DFT results

| Formula | Symmetry | Theory | Remark | Energy of mixing ΔE_mix (reference states: MgTl2SnS4 and MgIn2SnS4, both in space group I-42m) [meV per atom] |
|---|---|---|---|---|
| MgTlInSnS4 | #23 | WC | doubtful: it includes the strain energy of another functional's geometry | 0.801 |